Calculated properties

When BaYTa2N5 [P4/mmm] is calculated with r2SCAN meta-GGA, the magnetic moment is 0.00 μB/atom.
We ran r2SCAN meta-GGA on K3OsO5 [P3121] (remark: the magnetic order is undecided) and found that its magnetic moment is 0.11 μB/atom.
When Pb3WO6 [R-3] is calculated with r2SCAN meta-GGA, the magnetic moment is 0.00 μB/atom.
We ran r²SCAN+U on NaMnO2 (sodium manganese dioxide) [Pnma] and found that its magnetic moment is 0.00 μB/atom.